Calculated properties

According to rev-vdW-DF2, the activated complex for hydrogen diffusion into the aluminum-terminated (100) face of NiAl (H coverage 1.5 atoms/nm², between the most stable surface site and the most stable subsurface site up to 2.15 Å deep) has a vibrational frequency of H in the fixed host (lower of two modes across the path) of 1025 cm⁻¹ and a vibrational frequency of H in the fixed host (higher of two modes across the path) of 1441 cm⁻¹.